Compound & Theory & Shortest Ti-Al distance (adsorbate Ti, surface Al) [Å] & Shortest N-Al distance (adsorbate N, surface Al) [Å] & Maximum Ti-N bond length within the adsorbate [Å] & Maximum C-N bond length within the adsorbate [Å] \\
\hline
Ti(N(CH3)2)4 adsorbed on Al-terminated γ-TiAl(110) & rev-vdW-DF2 & 3.18 & 1.98 & 2.23 & 1.48 \\